orthorhombic Bi4Mg3Ba2 in No. 64 / r2SCAN+rVV10 / product of resistivity and electron mean free path along the least favourable axis 313 ×10⁻¹⁶ Ω m²
trigonal CdTlTeBr in No. 156 / r2SCAN+rVV10 / cell volume per atom 36 Å^3/atom
triclinic Li2MgCr3S6O24 in No. 1 / r2SCAN+U / cell volume per atom 12 Å^3/atom
C9H9NO4 in P-1 / r2SCAN+rVV10 / electron effective mass along a direction 15° from [011] 27 m_0 / me* (27° from a*) 47 m_0
Rb3La2CeS6 in C2/m / r2SCAN+rVV10 / number of 4p electrons per rubidium atom in filled states 6.0 / centre of gravity of the occupied Rb 4p states with respect to the top of the valence band -11.75 eV / number of 5d electrons per lanthanum atom in filled states 1.7 / number of 4f electrons per lanthanum atom in filled states 0.2 / centre of gravity of the occupied La 4f states with respect to the top of the valence band -2.49 eV / number of 5d electrons per cerium atom in filled states 1.7
trigonal Ti2NiAg2S6 in No. 162 / r²SCAN / n-type DOS effective mass 5.0 m_0 / effective density of states in the conduction band at room temperature 2.8e+20 cm^-3 / separation between the lowest conduction band and the next one of the same spin 0.01 eV / effective hole mass 1.8 m_0 / hole DOS effective mass 4.7 m_0 / Nv at room temperature 2.6e+20 cm^-3
KZn4(BO3)3 in P2/c / HSE / calculated lowest direct bandgap 4.78 eV / calculated band gap in the presence of spin-orbit coupling 4.75 eV
tetragonal Au4PtPd3 in No. 139 / r²SCAN / formation energy from the elements -0.1 eV per atom